clean (100) surface of copper, surface Cu atom (bonded to 8 Cu, and to N of the adsorbate; 0.1 Å above the adsorbate-free surface's top heavy atom; one of 3 alike) beside intact adsorbed N2O, coverage 0.99 × 10¹⁴ cm⁻² / RPBE ΔSCF on r²SCAN+rVV10 geometries (remark: at best metastable, as a reacted form is lower) / Cu 2p3/2 core-level binding energy relative to EF (calibrated against one experimental peak) 932.46 eV / Cu 2p3/2 core-level shift with respect to the substrate line -0.35 eV